Computed values

RbKNaSb (space group No. 164), bismuth on the antimony site, site fraction 1/8; DD-r2SCANH; calculated largest E_g near the Fermi energy: 1.315 eV; calculated HOMO-LUMO gap: 1.315 eV
W2SeTe3 (space group P2/m), sheet, 4 layers; DFT-HSE06; electron affinity (EA): 3.5 eV
In2Ga2PAs3 (space group No. 6), neutral indium vacancy defect (next to 3 As and 1 P), 32-atom supercell; DFT-PBEsol (remark: doubtful); total spin moment per cell: 0.168 Bohr magnetons; largest atomic spin magnetic moment: 0.019 Bohr magnetons
LaCuO3 (space group No. 14); SevenNet-0 (machine-learned potential); formation enthalpy: -2.0 eV atom⁻¹
Ba2AlTe4 (space group No. 11); optPBE-vdW (remark: doubtful); average DOS within approximately ±0.4 eV of the Fermi level: 0.044 states/eV per atom
Pt5Cu7 (space group No. 12), neutral platinum vacancy defect (site 2 of 3), 36-atom supercell; HISS; average DOS within approximately ±0.4 eV of the Fermi level: 0.308 states/eV per atom
ZnCdSn2O6 (space group R3); MACE-MPA-0 (machine-learned potential); transverse elastic wave velocity in the polycrystal: 3.177 km/s; θ_D from the mean sound velocity: 458.2 K
Mg2SiO4 (space group Fd-3m), Ir substituting for Mg, 1 in 8; r2SCAN+rVV10 (remark: doubtful: it includes the strain energy of another functional's geometry); ΔE_sub: 7.7 eV
ScHfIr2 (space group No. 123), iron on the iridium site, site fraction 1/16; DFT-PBEsol; ΔE_sub: 1.2 eV
Hf2V2C3 (space group No. 12), (001) slab, slab thickness = 14.9 Å; DFT-PBEsol; net magnetization: 0.1 Bohr magnetons per atom
Zn3S2Se (space group No. 6), indium on the zinc site (site 4 of 6), site fraction 1/12; DFT-HSE06; calculated largest E_g near the Fermi energy: 2.010 eV; calculated HOMO-LUMO gap: 0.000 eV
MgNbOsGa (space group No. 216), scandium on the magnesium site, site fraction 1/8; DFT-r2SCAN; lattice parameter a: 6.284 Å; ⟨d_NN⟩ (dopant site, 8-fold coordination): 2.744 Å; relative change in mean atomic volume: 0.550 %